Computed values

Cu3Au-type Cu3Pt was studied in vdW-DF2, where its theoretical band gap equals 0.00 eV. In the lab, it shows a band gap of 0 eV (ordered L1_2, metallic, no gap).

tetragonal Zn4Au6NbTa (space group P4/mmm) ((1+1) SL) was studied in PBEsol, where its theoretical band gap equals 0.00 eV.

trigonal WMoO6 (space group P3) ((2+2) SL) was studied in r2SCAN-L, where its theoretical band gap equals 2.13 eV.

Within PBEsol, orthorhombic Ag4CaBa (space group Pmma) ((2+2) SL) is found to have a theoretical band gap of 0.00 eV.